First-principles data

Q: What does r2SCAN+rVV10 give for the reaction WF6 → WF5* + F* (dissociative adsorption) on pristine Re(0001) surface (slab model with a 1.05 nm² lateral cell) (remark: the saddle covers only a later part of the step)?
A: The TS bond length of the W–F bond that is cleaved is 2.49 Å and the lower bound on the TS imaginary frequency is 91 cm^-1.